Relaxed structures from a DFT study of these cases, among others:
- the reaction H(surface) + HCl(g) → Cl(surface) + H2(g) on Si0.5Ge0.5(100)-(2×1), with one H on each dimer atom, after replacing 0.8 H per nm² by Cl
- the reaction H(surface) + 1/2 Cl2(g) → Cl(surface) + 1/2 H2(g) on Si0.5Ge0.5(100)-(2×1), with one H on each dimer atom, after replacing 0.8 H per nm² by Cl
- the removal of one surface atom as SiCl(g) on Si0.5Ge0.5(100)-(2×1), with one H on each dimer atom, after replacing 0.8 H per nm² by Cl
- the removal of one surface atom as SiH(g) on Si0.5Ge0.5(100)-(2×1), with one H on each dimer atom
- the removal of one surface atom as GeH(g) on Si0.5Ge0.5(100)-(2×1), with one H on each dimer atom
- the reaction H(surface) + HCl(g) → Cl(surface) + H2(g) on Si0.5Ge0.5(100)-(2×1), with one H on each dimer atom, after replacing 1.6 H per nm² by Cl
- the reaction H(surface) + 1/2 Cl2(g) → Cl(surface) + 1/2 H2(g) on Si0.5Ge0.5(100)-(2×1), with one H on each dimer atom, after replacing 1.6 H per nm² by Cl
- the removal of one surface atom as SiCl(g) on Si0.5Ge0.5(100)-(2×1), with one H on each dimer atom, after replacing 1.6 H per nm² by Cl

They can include metastable forms and reference structures, such as a clean host or a free molecule. Learned potentials proposed many of the starting structures, and made any amorphous part.

The surface at one coverage (ClGe28H23Si28), relaxed in r2SCAN+rVV10 with the first 32 atoms held:
80
Lattice="11.0667 0 0 0 11.0667 0 0 0 30" pbc="T T F"
H 3.598 0.842 2.015
H 9.121 0.841 2.006
H 4.704 1.916 2.021
H 10.257 1.954 2.036
H 0.807 3.582 2.037
H 6.372 3.599 2.017
H 1.93 4.685 2.029
H 7.483 4.721 2.046
H 9.133 6.326 2.044
H 3.584 6.371 2
H 4.724 7.489 2.036
H 10.237 7.505 2.044
H 0.831 9.102 2.049
H 6.342 9.119 2.042
H 1.928 10.234 2.017
H 7.467 10.225 2.018
Ge 2.767 0 2.959
Ge 8.3 0 2.959
Si 0 2.767 2.959
Ge 5.533 2.767 2.959
Ge 2.767 5.533 2.959
Si 8.3 5.533 2.959
Si 0 8.3 2.959
Si 5.533 8.3 2.959
Si 1.383 1.383 4.343
Ge 6.917 1.383 4.343
Si 4.15 4.15 4.343
Ge 9.683 4.15 4.343
Si 1.383 6.917 4.343
Si 6.917 6.917 4.343
Ge 4.15 9.683 4.343
Ge 9.683 9.683 4.343
Si 2.725 2.806 5.674
Si 0.051 5.512 5.702
Ge 5.534 5.534 5.72
Ge 2.754 8.278 5.741
Si 8.256 8.305 5.688
Si 5.549 11.047 5.715
Ge 11.065 0.045 5.76
Ge 8.333 2.741 5.787
Ge 4.118 1.384 6.985
Ge 9.663 6.9 6.981
Si 1.368 4.127 7.135
Si 6.934 4.164 7.059
Si 1.396 9.701 7.055
Si 9.715 1.397 7.228
Ge 4.166 6.921 7.219
Ge 6.905 9.668 7.172
Ge 5.535 2.777 8.362
Si 8.278 5.549 8.354
Ge 11.046 8.326 8.358
Si 2.767 11.058 8.355
Si 0.039 2.76 8.576
Ge 2.736 5.49 8.609
Si 5.535 8.308 8.643
Ge 8.34 11.063 8.637
Si 1.459 1.287 9.823
Ge 9.628 4.23 9.841
Si 6.987 6.841 9.844
Si 4.08 9.779 9.838
Ge 6.827 1.443 9.932
Ge 4.229 4.077 9.946
Ge 1.3 6.993 9.914
Si 9.78 9.612 9.911
Si 4.992 0.462 11.111
Ge 3.256 2.183 11.147
Si 6.066 5.08 11.115
Si 10.524 6.058 11.095
Ge 8.794 7.79 11.116
Ge 2.266 8.879 11.126
Si 0.509 10.592 11.073
Ge 7.777 3.327 11.163
H 5.346 0.047 12.5
H 5.72 5.492 12.506
H 0.163 10.999 12.467
H 2.827 2.529 12.581
H 8.192 2.982 12.601
H 8.398 8.131 12.56
H 2.663 8.527 12.567
Cl 11.014 5.501 13.037

The surface at one coverage (Cl2Ge28H22Si28), relaxed in r2SCAN+rVV10 with the first 32 atoms held:
80
Lattice="11.0667 0 0 0 11.0667 0 0 0 30" pbc="T T F"
H 3.598 0.842 2.015
H 9.121 0.841 2.006
H 4.704 1.916 2.021
H 10.257 1.954 2.036
H 0.807 3.582 2.037
H 6.372 3.599 2.017
H 1.93 4.685 2.029
H 7.483 4.721 2.046
H 9.133 6.326 2.044
H 3.584 6.371 2
H 4.724 7.489 2.036
H 10.237 7.505 2.044
H 0.831 9.102 2.049
H 6.342 9.119 2.042
H 1.928 10.234 2.017
H 7.467 10.225 2.018
Ge 2.767 0 2.959
Ge 8.3 0 2.959
Si 0 2.767 2.959
Ge 5.533 2.767 2.959
Ge 2.767 5.533 2.959
Si 8.3 5.533 2.959
Si 0 8.3 2.959
Si 5.533 8.3 2.959
Si 1.383 1.383 4.343
Ge 6.917 1.383 4.343
Si 4.15 4.15 4.343
Ge 9.683 4.15 4.343
Si 1.383 6.917 4.343
Si 6.917 6.917 4.343
Ge 4.15 9.683 4.343
Ge 9.683 9.683 4.343
Si 2.724 2.808 5.674
Si 0.05 5.513 5.703
Ge 5.535 5.532 5.719
Ge 2.754 8.278 5.742
Si 8.257 8.305 5.688
Si 5.549 11.047 5.715
Ge 11.066 0.044 5.759
Ge 8.333 2.741 5.787
Ge 4.117 1.384 6.982
Ge 9.663 6.9 6.983
Si 1.367 4.128 7.136
Si 6.934 4.163 7.06
Si 1.395 9.701 7.056
Si 9.717 1.398 7.226
Ge 4.166 6.919 7.218
Ge 6.906 9.668 7.171
Ge 5.529 2.778 8.362
Si 8.277 5.549 8.356
Ge 11.046 8.327 8.36
Si 2.765 11.063 8.354
Si 0.036 2.761 8.578
Ge 2.734 5.493 8.611
Si 5.538 8.303 8.64
Ge 8.345 11.061 8.634
Si 1.456 1.29 9.826
Ge 9.627 4.231 9.844
Si 6.988 6.841 9.848
Si 4.074 9.767 9.828
Ge 6.839 1.448 9.924
Ge 4.226 4.081 9.95
Ge 1.299 6.996 9.916
Si 9.78 9.612 9.915
Si 4.991 0.465 11.074
Ge 3.252 2.187 11.147
Si 6.065 5.081 11.12
Si 10.523 6.06 11.098
Ge 8.792 7.792 11.123
Ge 2.265 8.881 11.133
Si 0.509 10.594 11.078
Ge 7.776 3.329 11.169
H 5.717 5.492 12.511
H 0.164 11.003 12.47
H 2.853 2.502 12.594
H 8.192 2.974 12.603
H 8.395 8.134 12.564
H 2.671 8.526 12.568
Cl 11.015 5.5 13.038
Cl 5.504 10.93 12.998

The surface at one coverage (Cl4Ge28H20Si28), relaxed in r2SCAN+rVV10 with the first 32 atoms held:
80
Lattice="11.0667 0 0 0 11.0667 0 0 0 30" pbc="T T F"
H 3.598 0.842 2.015
H 9.121 0.841 2.006
H 4.704 1.916 2.021
H 10.257 1.954 2.036
H 0.807 3.582 2.037
H 6.372 3.599 2.017
H 1.93 4.685 2.029
H 7.483 4.721 2.046
H 9.133 6.326 2.044
H 3.584 6.371 2
H 4.724 7.489 2.036
H 10.237 7.505 2.044
H 0.831 9.102 2.049
H 6.342 9.119 2.042
H 1.928 10.234 2.017
H 7.467 10.225 2.018
Ge 2.767 0 2.959
Ge 8.3 0 2.959
Si 0 2.767 2.959
Ge 5.533 2.767 2.959
Ge 2.767 5.533 2.959
Si 8.3 5.533 2.959
Si 0 8.3 2.959
Si 5.533 8.3 2.959
Si 1.383 1.383 4.343
Ge 6.917 1.383 4.343
Si 4.15 4.15 4.343
Ge 9.683 4.15 4.343
Si 1.383 6.917 4.343
Si 6.917 6.917 4.343
Ge 4.15 9.683 4.343
Ge 9.683 9.683 4.343
Si 2.724 2.808 5.676
Si 0.049 5.514 5.702
Ge 5.536 5.532 5.721
Ge 2.755 8.277 5.743
Si 8.257 8.304 5.689
Si 5.548 11.049 5.714
Ge -0.001 0.044 5.76
Ge 8.334 2.739 5.787
Ge 4.117 1.385 6.986
Ge 9.663 6.901 6.986
Si 1.365 4.13 7.135
Si 6.935 4.162 7.061
Si 1.397 9.7 7.057
Si 9.717 1.397 7.229
Ge 4.165 6.917 7.221
Ge 6.904 9.669 7.169
Ge 5.537 2.775 8.369
Si 8.281 5.543 8.361
Ge 11.053 8.324 8.366
Si 2.769 11.057 8.36
Si 0.036 2.765 8.578
Ge 2.73 5.491 8.613
Si 5.538 8.306 8.64
Ge 8.339 11.06 8.635
Si 1.462 1.298 9.822
Si 6.993 6.849 9.845
Si 4.077 9.764 9.839
Ge 6.839 1.442 9.937
Ge 4.214 4.071 9.95
Ge 9.629 4.227 9.855
Ge 1.299 6.991 9.929
Si 9.768 9.603 9.912
Si 4.994 0.459 11.094
Si 6.064 5.075 11.097
Si 10.524 6.055 11.117
Ge 8.792 7.787 11.14
Ge 2.267 8.877 11.143
Si 0.507 10.591 11.052
Ge 3.253 2.18 11.163
Ge 7.779 3.322 11.179
H 2.842 2.508 12.602
H 8.17 2.997 12.625
H 8.384 8.142 12.572
H 2.648 8.55 12.59
Cl 11.052 0.131 12.969
Cl 11.019 5.483 13.047
Cl 5.561 5.683 13.016
Cl 5.51 10.919 13.011

The surface at one coverage (Cl6Ge28H18Si28), relaxed in r2SCAN+rVV10 with the first 32 atoms held:
80
Lattice="11.0667 0 0 0 11.0667 0 0 0 30" pbc="T T F"
H 3.598 0.842 2.015
H 9.121 0.841 2.006
H 4.704 1.916 2.021
H 10.257 1.954 2.036
H 0.807 3.582 2.037
H 6.372 3.599 2.017
H 1.93 4.685 2.029
H 7.483 4.721 2.046
H 9.133 6.326 2.044
H 3.584 6.371 2
H 4.724 7.489 2.036
H 10.237 7.505 2.044
H 0.831 9.102 2.049
H 6.342 9.119 2.042
H 1.928 10.234 2.017
H 7.467 10.225 2.018
Ge 2.767 0 2.959
Ge 8.3 0 2.959
Si 0 2.767 2.959
Ge 5.533 2.767 2.959
Ge 2.767 5.533 2.959
Si 8.3 5.533 2.959
Si 0 8.3 2.959
Si 5.533 8.3 2.959
Si 1.383 1.383 4.343
Ge 6.917 1.383 4.343
Si 4.15 4.15 4.343
Ge 9.683 4.15 4.343
Si 1.383 6.917 4.343
Si 6.917 6.917 4.343
Ge 4.15 9.683 4.343
Ge 9.683 9.683 4.343
Si 2.725 2.805 5.673
Si 0.048 5.514 5.702
Ge 5.536 5.533 5.722
Ge 2.755 8.277 5.745
Si 8.258 8.301 5.686
Si 5.547 11.049 5.714
Ge 0 0.045 5.762
Ge 8.334 2.74 5.79
Ge 4.116 1.385 6.99
Ge 9.662 6.9 6.991
Si 1.366 4.126 7.126
Si 6.937 4.165 7.064
Si 1.398 9.703 7.061
Si 9.718 1.397 7.232
Ge 4.165 6.917 7.224
Ge 6.905 9.666 7.16
Ge 5.531 2.784 8.372
Si 8.279 5.543 8.372
Ge 11.048 8.331 8.369
Si 2.767 11.058 8.371
Si 0.043 2.766 8.577
Ge 2.728 5.481 8.606
Si 5.545 8.307 8.637
Ge 8.338 11.051 8.627
Si 1.461 1.304 9.834
Si 4.102 9.772 9.84
Ge 6.824 1.417 9.92
Ge 9.653 4.236 9.859
Si 6.994 6.856 9.855
Ge 1.284 6.965 9.914
Si 9.758 9.603 9.921
Ge 4.204 4.072 9.961
Si 4.996 0.46 11.12
Ge 7.758 3.326 11.12
Si 6.039 5.099 11.107
Si 10.526 6.057 11.145
Ge 2.246 8.879 11.081
Si 0.482 10.611 11.061
Ge 3.252 2.179 11.183
Ge 8.791 7.787 11.158
H 2.839 2.516 12.618
H 8.38 8.15 12.586
Cl 0.023 0.088 12.994
Cl 5.598 5.65 13.04
Cl 5.563 10.936 13.012
Cl 11.057 5.496 13.053
Cl 2.748 8.404 13.137
Cl 8.263 2.851 13.175

The surface at one coverage (Cl8Ge28H16Si28), relaxed in r2SCAN+rVV10 with the first 32 atoms held:
80
Lattice="11.0667 0 0 0 11.0667 0 0 0 30" pbc="T T F"
H 3.598 0.842 2.015
H 9.121 0.841 2.006
H 4.704 1.916 2.021
H 10.257 1.954 2.036
H 0.807 3.582 2.037
H 6.372 3.599 2.017
H 1.93 4.685 2.029
H 7.483 4.721 2.046
H 9.133 6.326 2.044
H 3.584 6.371 2
H 4.724 7.489 2.036
H 10.237 7.505 2.044
H 0.831 9.102 2.049
H 6.342 9.119 2.042
H 1.928 10.234 2.017
H 7.467 10.225 2.018
Ge 2.767 0 2.959
Ge 8.3 0 2.959
Si 0 2.767 2.959
Ge 5.533 2.767 2.959
Ge 2.767 5.533 2.959
Si 8.3 5.533 2.959
Si 0 8.3 2.959
Si 5.533 8.3 2.959
Si 1.383 1.383 4.343
Ge 6.917 1.383 4.343
Si 4.15 4.15 4.343
Ge 9.683 4.15 4.343
Si 1.383 6.917 4.343
Si 6.917 6.917 4.343
Ge 4.15 9.683 4.343
Ge 9.683 9.683 4.343
Si 2.725 2.805 5.673
Si 0.048 5.514 5.702
Ge 5.537 5.532 5.722
Ge 2.754 8.281 5.741
Si 8.258 8.302 5.687
Si 5.546 11.048 5.715
Ge 0.001 0.044 5.762
Ge 8.332 2.743 5.786
Ge 4.115 1.384 6.99
Ge 9.661 6.898 6.989
Si 1.367 4.127 7.125
Si 6.938 4.164 7.066
Si 1.402 9.703 7.064
Si 9.715 1.399 7.222
Ge 4.165 6.923 7.214
Ge 6.904 9.665 7.162
Ge 5.537 2.775 8.37
Si 8.281 5.543 8.376
Ge 11.055 8.322 8.367
Si 2.771 11.057 8.378
Si 0.036 2.765 8.567
Ge 2.73 5.492 8.593
Si 5.539 8.307 8.635
Ge 8.338 11.059 8.619
Si 1.436 1.297 9.827
Si 4.104 9.768 9.849
Ge 6.832 1.416 9.928
Ge 4.22 4.099 9.937
Ge 9.654 4.23 9.86
Si 6.972 6.847 9.851
Ge 1.296 6.965 9.918
Si 9.774 9.626 9.898
Si 5.013 0.446 11.13
Ge 3.269 2.183 11.118
Ge 7.762 3.326 11.131
Si 6.039 5.096 11.126
Si 10.553 6.033 11.148
Ge 8.818 7.776 11.092
Ge 2.248 8.88 11.096
Si 0.481 10.609 11.081
Cl 11.051 0.072 12.995
Cl 5.555 5.628 13.041
Cl 5.505 10.996 13.047
Cl 2.715 2.689 13.147
Cl 11.023 5.526 13.07
Cl 8.264 8.316 13.112
Cl 2.755 8.389 13.14
Cl 8.282 2.844 13.173
